DFT results

Q: What does PBEsol give for Si: silicon with 1 As and 1 Sb added, and 3 Si removed, in charge state −1, structure 30fdce?
A: The ΔE vs. initial structure is -0.48 eV.